Calculated properties

When tetragonal CsAuBrCl2 in P4/mmm is calculated with r²SCAN, the crystal density is 4.97 g/cm³, the E_hull (compound itself excluded from the hull) is 3 meV per atom and the E_coh is 2.80 eV per atom.
We ran r²SCAN on tetragonal Ti2TaCo6Ge3 in I4/mmm and found that its crystal density is 9.39 g/cm³, its E_hull (compound itself excluded from the hull) is 36 meV per atom, its E_coh is 5.19 eV per atom and its DOS at E_F is 0.13 per eV per atom.